r2SCAN gives a Fe substitutional on Sn (Fe_Sn) in rutile SnO2 (space group P42/mnm) (lowest formation energy configuration for each q) (remark: not checked against measurements) a relaxation volume (charge state +1, electron reservoir at the VBM) of -10.0 Å³ and a relaxation volume in charge state +1 with the Fermi level at the conduction band minimum of -1.4 Å³.
r2SCAN predicts that the C-C pair (C_Si–C_Si) in alpha-quartz SiO2 (space group P3221) (lowest formation energy configuration for each q) (remark: depends on the cell's size; the pair may not be bound; not checked against measurements) has a relaxation volume in charge state 0 of -57.5 Å³, a dE_f/dε for biaxial strain in the (001) plane, tension positive, q = 0 of 225 meV/%, a strain derivative of the defect formation energy for uniaxial stress along [100] (tensile strain positive), charge state 0, minimum over defect orientations of 66 meV/% and a strain sensitivity of the defect formation energy under [100] uniaxial tensile stress, signed maximum over orientations (q = 0) of 133 meV/%.
HSE06 gives Sc on Hf's site next to interstitial H in HfZrO4 (space group Pc) (an ordered alloy, in its lowest form at each charge) (remark: not checked against measurements) a relaxation volume (charge state +1, electron reservoir at the VBM) of 2.2 Å³ and a relaxation volume in charge state +1 with the Fermi level at the conduction band minimum of 4.0 Å³.
r2SCAN predicts that the N-Ge pair (N_O–Ge_Al) in α-Al2O3 (space group R-3c) (lowest formation energy configuration for each q) (remark: the pair may not be bound; not checked against measurements) has a relaxation volume (charge state -2, electron reservoir at the VBM) of 16.3 Å³, a relaxation volume in charge state -2 with the Fermi level at the conduction band minimum of 0.4 Å³, a dE_f/dε_∥ ((001) biaxial strain, tension positive, charge state -2, EF = E_VBM) of -683 meV/%, a strain sensitivity of the defect formation energy under [100] uniaxial tensile stress, signed minimum over orientations (q = -2, Fermi level at VBM) of -259 meV/% and an upper limit over orientations of the formation energy vs. tensile strain slope, uniaxial stress along [100], charge -2, Fermi energy at the valence band edge of -224 meV/%.
r2SCAN gives the Ca-B pair (Ca_Ga–B_Ga) in GaN (lowest formation energy configuration for each q) (remark: not checked against measurements) a relaxation volume (charge state -1, electron reservoir at the VBM) of 2.1 Å³, a relaxation volume in charge state -1 with the Fermi level at the conduction band minimum of -3.7 Å³, a dE_f/dε_∥ ((001) biaxial strain, tension positive, charge state -1, EF = E_VBM) of -113 meV/%, a strain sensitivity of the defect formation energy under [100] uniaxial tensile stress, signed minimum over orientations (q = -1, Fermi level at VBM) of -85 meV/% and an upper limit over orientations of the formation energy vs. tensile strain slope, uniaxial stress along [100], charge -1, Fermi energy at the valence band edge of 57 meV/%.
HSE06 gives the vacancy-C pair (V_N–C_N) in sinoite (Si2N2O) (minimum-energy geometry along the jump path) (remark: a rival form or path lies close; not checked against measurements) a relaxation volume in charge state 0 of 1.6 Å³.
HSE06 gives the Li-Zn pair (Li_i–Zn_Ga) in beta-Ga2O3 (space group C2/m) (lowest formation energy configuration for each q) (remark: not checked against measurements) a relaxation volume (charge state +1, electron reservoir at the VBM) of 9.1 Å³ and a relaxation volume in charge state +1 with the Fermi level at the conduction band minimum of 16.5 Å³.
r2SCAN predicts that the F-Sn pair (F_i–Sn_In) in cubic In2O3 (lowest formation energy configuration for each q) (remark: not checked against measurements) has a relaxation volume in charge state 0 of 3.9 Å³, a minimum dE_f/dε over defect orientations for biaxial tensile strain in the (001) plane, charge state 0 of -50 meV/%, a max. slope of formation energy vs. (001) biaxial tensile strain across orientational variants of the defect, charge 0 of -33 meV/%, a strain derivative of the defect formation energy for uniaxial stress along [110] (tensile strain positive), charge state 0, minimum over defect orientations of -45 meV/% and a strain sensitivity of the defect formation energy under [110] uniaxial tensile stress, signed maximum over orientations (q = 0) of 17 meV/%.
r2SCAN predicts that interstitial O in V2AlC (space group P63/mmc) (most stable site, O next to 3 Al and 2 V) (remark: rough, from a coarse k-mesh) has a relaxation volume of 3.7 Å³.
PBEsol predicts that a He interstitial defect (He_i) in bcc Ta (minimum-energy geometry along the jump path) (remark: this method missed its lab check) has a relaxation volume of 5.5 Å³.
HSE06 gives a substitutional Pt impurity (Pt_C) in cubic diamond (C) (lowest formation energy configuration for each q) a relaxation volume (charge state -1, electron reservoir at the VBM) of 15.0 Å³, a relaxation volume in charge state -1 with the Fermi level at the conduction band minimum of 14.1 Å³, a dE_f/dε_∥ ((001) biaxial strain, tension positive, charge state -1, EF = E_VBM) of -775 meV/% and a slope of defect formation energy vs. tensile strain, uniaxial stress along [110], charge -1, Fermi level at the valence band edge of -384 meV/%.
r2SCAN predicts that N_i diffusion in Os (space group P63/mmc) (top of the minimum-energy path for diffusion along [001], 3 Os in the first coordination shell of N) (remark: rough, from a coarse k-mesh) has a relaxation volume of 10.2 Å³.
r2SCAN predicts that the H-Hf pair (H_i–Hf_Al) in AlN (lowest formation energy configuration for each q) (remark: not checked against measurements) has a relaxation volume (charge state -1, electron reservoir at the VBM) of 13.1 Å³, a relaxation volume in charge state -1 with the Fermi level at the conduction band minimum of 6.4 Å³, a dE_f/dε_∥ ((001) biaxial strain, tension positive, charge state -1, EF = E_VBM) of -311 meV/%, a strain sensitivity of the defect formation energy under [100] uniaxial tensile stress, signed minimum over orientations (q = -1, Fermi level at VBM) of -119 meV/% and an upper limit over orientations of the formation energy vs. tensile strain slope, uniaxial stress along [100], charge -1, Fermi energy at the valence band edge of -106 meV/%.
r2SCAN gives an Au substitutional on Si (Au_Si) in 3C-SiC (lowest formation energy configuration for each q) (remark: the spin is unsure; not checked against measurements) a relaxation volume (charge state +1, electron reservoir at the VBM) of 8.1 Å³, a relaxation volume in charge state +1 with the Fermi level at the conduction band minimum of 7.7 Å³, a dE_f/dε_∥ ((001) biaxial strain, tension positive, charge state +1, EF = E_VBM) of -156 meV/%, a strain sensitivity of the defect formation energy under [110] uniaxial tensile stress, signed minimum over orientations (q = +1, Fermi level at VBM) of -83 meV/% and an upper limit over orientations of the formation energy vs. tensile strain slope, uniaxial stress along [110], charge +1, Fermi energy at the valence band edge of -83 meV/%.
DD-r2SCAN gives the Pt-In pair (Pt_Si–In_Si) in Si (lowest formation energy configuration for each q) (remark: the spin is unsure) a relaxation volume (charge state -1, electron reservoir at the VBM) of 9.2 Å³, a relaxation volume in charge state -1 with the Fermi level at the conduction band minimum of 12.0 Å³, a lower bound over defect orientations of the formation energy change per unit tensile biaxial strain in the (001) plane, charge -1, Fermi level at VBM of -149 meV/%, a (dE_f/dε_∥)_max over orientations, (001) biaxial strain, tension positive, q = -1, EF = E_VBM of -34 meV/%, a strain sensitivity of the defect formation energy under [110] uniaxial tensile stress, signed minimum over orientations (q = -1, Fermi level at VBM) of -169 meV/% and an upper limit over orientations of the formation energy vs. tensile strain slope, uniaxial stress along [110], charge -1, Fermi energy at the valence band edge of 29 meV/%.
r2SCAN gives interstitial C in Ta4N3 (space group I4/mmm) (most stable site, C next to 6 Ta) (remark: rough, from a coarse k-mesh) a relaxation volume of 3.7 Å³.
r2SCAN predicts that In on Hf's site next to S on O's site in monoclinic HfO2 (space group P21/c) (in its lowest form at each charge) (remark: not checked against measurements) has a relaxation volume (charge state +1, electron reservoir at the VBM) of 9.6 Å³, a relaxation volume in charge state +1 with the Fermi level at the conduction band minimum of 10.4 Å³, a dE_f/dε_∥ ((001) biaxial strain, tension positive, charge state +1, EF = E_VBM) of -227 meV/% and a slope of defect formation energy vs. tensile strain, uniaxial stress along [100], charge +1, Fermi level at the valence band edge of -57 meV/%.
HSE06 gives the vacancy-Zn pair (V_Sb–Zn_Ga) in GaSb (lowest formation energy configuration for each q) (remark: not checked against measurements) a relaxation volume (charge state +2, electron reservoir at the VBM) of 27.8 Å³, a relaxation volume in charge state +2 with the Fermi level at the conduction band minimum of 76.8 Å³, a dE_f/dε_∥ ((001) biaxial strain, tension positive, charge state +2, EF = E_VBM) of -108 meV/%, a strain sensitivity of the defect formation energy under [110] uniaxial tensile stress, signed minimum over orientations (q = +2, Fermi level at VBM) of -61 meV/% and an upper limit over orientations of the formation energy vs. tensile strain slope, uniaxial stress along [110], charge +2, Fermi energy at the valence band edge of -43 meV/%.
r2SCAN predicts that a W interstitial defect (W_i) in zinc-blende Si0.5Ge0.5 (atomically ordered alloy, minimum-energy site along the migration pathway) (remark: not checked against measurements) has a relaxation volume in charge state 0 of 5.1 Å³.
HSE06 predicts that a Ta interstitial defect (Ta_i) in ZrSiO4 (space group I41/amd) (minimum-energy geometry along the jump path) (remark: not checked against measurements) has a relaxation volume (charge state +2, electron reservoir at the VBM) of 15.8 Å³ and a relaxation volume in charge state +2 with the Fermi level at the conduction band minimum of 24.6 Å³.
r2SCAN gives O_i diffusion in NbN (space group P-6m2) (at the highest-energy saddle point for 3D diffusion, O coordinated by 1 N and 2 Nb) (remark: rough, from a coarse k-mesh) a relaxation volume of 9.8 Å³.
r2SCAN gives interstitial P in WC (space group P-6m2) (another low site, P next to 3 C, 1.68 Å from the nearest ideal C site) (remark: rough, from a coarse k-mesh) a relaxation volume of 11.7 Å³.
r2SCAN predicts that a substitutional Rh impurity (Rh_Ge) in Ge (lowest formation energy configuration for each q) (remark: the spin is unsure) has a relaxation volume (charge state -1, electron reservoir at the VBM) of -3.9 Å³, a relaxation volume in charge state -1 with the Fermi level at the conduction band minimum of -11.4 Å³, a lower bound over defect orientations of the formation energy change per unit tensile biaxial strain in the (001) plane, charge -1, Fermi level at VBM of -47 meV/%, a (dE_f/dε_∥)_max over orientations, (001) biaxial strain, tension positive, q = -1, EF = E_VBM of 58 meV/%, a strain sensitivity of the defect formation energy under [110] uniaxial tensile stress, signed minimum over orientations (q = -1, Fermi level at VBM) of -104 meV/% and an upper limit over orientations of the formation energy vs. tensile strain slope, uniaxial stress along [110], charge -1, Fermi energy at the valence band edge of 58 meV/%.
HSE06 predicts that a Sc substitutional on Ge (Sc_Ge) in tetragonal GeO2 (lowest formation energy configuration for each q) (remark: not checked against measurements) has a relaxation volume (charge state -1, electron reservoir at the VBM) of 9.0 Å³, a relaxation volume in charge state -1 with the Fermi level at the conduction band minimum of 0.6 Å³, a dE_f/dε_∥ ((001) biaxial strain, tension positive, charge state -1, EF = E_VBM) of -146 meV/% and a slope of defect formation energy vs. tensile strain, uniaxial stress along [100], charge -1, Fermi level at the valence band edge of -40 meV/%.
DD-r2SCAN gives a Sb substitutional on Y (Sb_Y) in cubic Y2O3 (space group Ia-3) (lowest formation energy configuration for each q) (remark: not checked against measurements) a relaxation volume (charge state -2, electron reservoir at the VBM) of 14.2 Å³, a relaxation volume in charge state -2 with the Fermi level at the conduction band minimum of 4.9 Å³, a lower bound over defect orientations of the formation energy change per unit tensile biaxial strain in the (001) plane, charge -2, Fermi level at VBM of -158 meV/%, a (dE_f/dε_∥)_max over orientations, (001) biaxial strain, tension positive, q = -2, EF = E_VBM of -118 meV/%, a strain sensitivity of the defect formation energy under [110] uniaxial tensile stress, signed minimum over orientations (q = -2, Fermi level at VBM) of -72 meV/% and an upper limit over orientations of the formation energy vs. tensile strain slope, uniaxial stress along [110], charge -2, Fermi energy at the valence band edge of -21 meV/%.
PBEsol predicts that the Mn–vacancy pair (V_W–Mn_W) in W (minimum-energy geometry along the jump path) (remark: this method missed its lab check) has a relaxation volume of -9.3 Å³.
r2SCAN predicts that a S interstitial defect (S_i) in anatase TiO2 (space group I41/amd) (minimum-energy geometry along the jump path) (remark: not checked against measurements) has a relaxation volume (charge state +2, electron reservoir at the VBM) of 13.5 Å³ and a relaxation volume in charge state +2 with the Fermi level at the conduction band minimum of 12.4 Å³.
HSE06 predicts that a Ni interstitial defect (Ni_i) in GaAs (minimum-energy geometry along the jump path) (remark: the same calculation in r2SCAN missed its lab check) has a relaxation volume in charge state 0 of 6.8 Å³.
PBEsol predicts that a Hf interstitial defect (Hf_i) in GaP (minimum-energy geometry along the jump path) (remark: not checked against measurements) has a relaxation volume (charge state +4, electron reservoir at the VBM) of 34.5 Å³ and a relaxation volume in charge state +4 with the Fermi level at the conduction band minimum of 21.0 Å³.
DD-r2SCAN predicts that the Ti-Mg pair (Ti_Zr–Mg_Zr) in monoclinic ZrO2 (space group P21/c) (lowest formation energy configuration for each q) (remark: not checked against measurements) has a relaxation volume in charge state 0 of -4.8 Å³, a dE_f/dε for biaxial strain in the (001) plane, tension positive, q = 0 of 137 meV/% and a formation energy change per unit tensile strain under [100] uniaxial stress, defect charge 0 of -16 meV/%.
r2SCAN predicts that Ar migration by the interstitial mechanism in Ti5Si3 (space group P63/mcm) (at the highest saddle for diffusion in three dimensions, Ar next to 5 Ti and 2 Si, host Ti/Si displaced off the lattice sites) (remark: rough, from a coarse k-mesh) has a relaxation volume of 25.3 Å³.
HSE06 gives the N-Ag pair (N_O–Ag_Zn) in ZnO (lowest formation energy configuration for each q) (remark: not checked against measurements) a relaxation volume in charge state 0 of 7.7 Å³, a dE_f/dε for biaxial strain in the (001) plane, tension positive, q = 0 of -95 meV/%, a strain derivative of the defect formation energy for uniaxial stress along [100] (tensile strain positive), charge state 0, minimum over defect orientations of -43 meV/% and a strain sensitivity of the defect formation energy under [100] uniaxial tensile stress, signed maximum over orientations (q = 0) of -19 meV/%.